Simulation summary

Compound & Case & Functional & Remark & Result \\
\hline
wurtzite Al$_{0.67}$Sc$_{0.33}$N(0001) film sandwiched between two Pt(111) electrodes under short-circuit boundary conditions & 8 cation planes thick, ordered alloy with zigzag chains of the rarer cation, fcc Pt strained to fit the film, abrupt single-domain model, polarized from bottom to top, with one N vacancy in the layer of cation plane 3 from the bottom, one per 55 Å², neutral cell & PBEsol with a finer k-mesh on r2SCAN+rVV10 geometries & not checked against measurements & E$_{f}$(vacancy) (vs. N$_{2}$ at 0 K, uncorrected) 3.52 eV \\
a shorted capacitor of polar (Pca21) Hf0.5Zr0.5O2 (111) between Rh(111) electrodes & 6 cation planes thick, ordered alloy, fcc Rh strained to fit the film, abrupt single-domain model, polarization counted from cubic fluorite, polarized from bottom to top, with one O vacancy just under cation plane 3 from the bottom (by its place in the cubic fluorite), on a site that is threefold in the bulk, one per 45 Å², neutral cell & r2SCAN+rVV10 & not checked against measurements; includes a local reversal of the film's polarization; the defect may be spread over several sites; includes a change in the film far from the defect; includes a slide or shear of the stack; includes the electrode's rearranging & E$_{f}$(vacancy) (vs. O$_{2}$ at 0 K, uncorrected) 4.78 eV \\